{"compound": "α-quartz SiO2(10-10) with 7.6 vicinal silanols per nm²", "system": "band of the O-H stretch of weakly hydrogen-bonded OH bonded to Si (5 modes per cell), in-plane cell area of 1.3 nm²", "method": "rev-vdW-DF2", "remark": "not checked against measurements", "IR intensity per cell with the field normal to the surface [km/mol]": 39}
{"compound": "H–Si(111) (one Si–H bond per surface Si)", "system": "band of the bend of SiH bonded to three Si (8 modes per cell) at the reacting site after the step Si-H* + Hf(NEtMe)4 → Si-Hf(NEtMe)3* + HNEtMe, in-plane cell area of 1.2 nm²", "method": "r²SCAN+rVV10", "remark": "not checked against measurements; this method's intensities are noisy on Si and Ge, and weak ones by twofold or more; the product may have lower forms", "IR intensity per cell with the field normal to the surface [km/mol]": 0.2}